| Compound | Case | Method | Remark | Adsorption energy (negative if bound) [eV] |
|---|---|---|---|---|
| H₂Se adsorbed on Ru(0001)-(2×2)-O with 0.25 ML O in hcp hollows | not dissociated, surface concentration 0.99E14 cm-2 | r²SCAN+rVV10 | not checked against measurements; at best metastable, as a reacted form is lower in r2SCAN+rVV10 | -1.45 |
| PH₃ on the (0001) surface of cobalt | - | RPBE//rev-vdW-DF2 | the same calculation in rev-vdW-DF2 missed its lab check; some starts fell apart, so it may be short-lived | -0.76 |